{"formula": "bare tungsten(110)", "case": "reaction MoO2Cl2 → MoO2Cl2* (between the inhibitors) at a full inhibitor layer of butanethiol (bound by BuSH → C4H9S* + ½ H2; 6.1 per nm²), less one molecule per cell,, 1.48 nm² cell, gas at 10 Pa", "xc": "transition-state theory on rev-vdW-DF2//r²SCAN+rVV10", "remark": "not checked against measurements; from a constrained structure, not a true saddle; its electronic state is in doubt; the adsorbed precursor is ionized, so this holds only at about one per cell; the inhibitors move aside, over an unknown barrier; the reference layer relaxed to a lower form; the top may be a constrained point on the way into the layer; with estimated vibrations", "log10 of net reaction events per site per second at 250 °C, disregarding competing reactions": 3.1, "log10 of net reaction events per site per second at 400 °C, disregarding competing reactions": 2.3, "log10 of net reaction events per site per second at 550 °C, disregarding competing reactions": 1.8}
{"formula": "amorphous HfO₂ surface with an OH density of 6.7 nm⁻²", "case": "reaction HfCp(NMe2)3 → HfCp(NMe2)3* (between the inhibitors; HfCp(NMe2)3 = (cyclopentadienyl)tris(dimethylamido)hafnium) at a full inhibitor layer of 1,3-dimethylimidazol-2-ylidene (bound by IMe + H* → C5H9N2*; 0.8 per nm²), 1.19 nm² cell, gas at 10 Pa", "xc": "transition-state theory on r²SCAN+rVV10", "remark": "not checked against measurements; from a constrained structure, not a true saddle; one patch of a glass that a learned potential made; the product can fall back, so it assumes a further step that takes 1 s; the top may be a constrained point on the way into the layer; with estimated vibrations", "log10 of net reaction events per site per second at 150 °C, disregarding competing reactions": 3.1, "log10 of net reaction events per site per second at 250 °C, disregarding competing reactions": -1.1, "log10 of net reaction events per site per second at 350 °C, disregarding competing reactions": -4.0}
{"formula": "bare Ru(0001)", "case": "reaction HfI4 → HfI3* + I* at a full inhibitor layer of 3-hexyne (bound by hexyne → C6H9* + ½ H2; 3.2 per nm²), less one molecule per cell,, 1.57 nm² cell, gas at 10 Pa", "xc": "transition-state theory on optB88-vdW//r²SCAN+rVV10", "remark": "not checked against measurements; from a constrained structure, not a true saddle; other bonds change too; the inhibitors move aside, over an unknown barrier; the rate leaves out the wait in a deeper state, so may be far too fast; the top may be a constrained point on the way into the layer; with estimated vibrations", "log10 of net reaction events per site per second at 150 °C, disregarding competing reactions": -0.1}
{"formula": "non-crystalline Si₃N₄ with 4.3 NH₂ and 4.3 NH groups per square nanometre and WF₅ grafted onto N by reaction of WF₆ with a surface N-H group (HF released)", "case": "reaction WF5* + H2 → WHF4* + HF, 1.16 nm² cell, gas at 10 Pa", "xc": "transition-state theory on r²SCAN+rVV10", "remark": "not checked against measurements; its edge-sharing tetrahedra may be unusually reactive; one patch of a glass that a learned potential made; the precursor's own reaction is doubtful; the slab has a lower form", "log10 of net reaction events per site per second at 150 °C, disregarding competing reactions": -13.6, "log10 of net reaction events per site per second at 250 °C, disregarding competing reactions": -10.0, "log10 of net reaction events per site per second at 350 °C, disregarding competing reactions": -7.5, "log10 of net reaction events per site per second at 450 °C, disregarding competing reactions": -5.8}
{"formula": "bare (100) face of TiN", "case": "reaction [C4H4N]* + Mo(CO)6 → [C4H4N]Mo(CO)5* + CO at a full inhibitor layer of pyrrole (bound by pyrrole → C4H4N* + ½ H2; 3.9 per nm²), less one molecule per cell,, 1.78 nm² cell, gas at 10 Pa", "xc": "transition-state theory on rev-vdW-DF2//r²SCAN+rVV10", "remark": "not checked against measurements; from a constrained structure, not a true saddle; with estimated vibrations", "log10 of net reaction events per site per second at 350 °C, disregarding competing reactions": -9.2}
{"formula": "disordered RuO2 layer on Ru(0001), with 3.8 OH per nm² (a model of ruthenium's native oxide), carrying the product of O-H* + MoOCl4 → O-MoOCl3* + HCl", "case": "reaction MoOCl3* + H2 → MoHCl3(OH)*, 1.57 nm² cell, gas at 10 Pa", "xc": "transition-state theory on optB88-vdW//r²SCAN+rVV10", "remark": "not checked against measurements; its electronic state is in doubt; one patch of a glass that a learned potential made; the product can fall back, so it assumes a further step that takes 1 s; with estimated vibrations", "log10 of net reaction events per site per second at 150 °C, disregarding competing reactions": -17.2, "log10 of net reaction events per site per second at 250 °C, disregarding competing reactions": -16.2, "log10 of net reaction events per site per second at 350 °C, disregarding competing reactions": -15.5, "log10 of net reaction events per site per second at 450 °C, disregarding competing reactions": -15.0}
{"formula": "amorphous SiO2 with 4.1 OH per nm²", "case": "reaction O-H* + Ru(acac)3 → O-Ru(acac)2* + Hacac (Ru(acac)3 = tris(acetylacetonato)ruthenium) at a full inhibitor layer of bis(dimethylamino)dimethylsilane (bound by SiMe2(NMe2)2 + H* → SiC4H12N* + C2H7N; 2.1 per nm²), less one molecule per cell,, 1.45 nm² cell, gas at 10 Pa", "xc": "transition-state theory on HSE06-D3(BJ)//r²SCAN+rVV10", "remark": "not checked against measurements; one patch of a glass that a learned potential made; the reference layer relaxed to a lower form; the slab has a lower form; with estimated vibrations", "log10 of net reaction events per site per second at 150 °C, disregarding competing reactions": -5.7}
{"formula": "bare copper(111)", "case": "reaction [C7H8N]* + Ru(EtCp)2 → EtCp* + [C7H8N]Ru(EtCp) (Ru(EtCp)2 = bis(ethylcyclopentadienyl)ruthenium) at a full inhibitor layer of p-toluidine (bound by toluidine → C7H8N* + ½ H2; 4.0 per nm²), 1.48 nm² cell, gas at 10 Pa", "xc": "transition-state theory on rev-vdW-DF2//r²SCAN+rVV10", "remark": "not checked against measurements; a higher saddle may lie on the way; a surface atom is drawn up, over an unknown barrier; an inhibitor lifts off the surface, over an unknown barrier; from a constrained structure, not a true saddle; the products lie above the transition state; with estimated vibrations", "log10 of net reaction events per site per second at 150 °C, disregarding competing reactions": -43.7, "log10 of net reaction events per site per second at 250 °C, disregarding competing reactions": -34.8, "log10 of net reaction events per site per second at 350 °C, disregarding competing reactions": -28.9}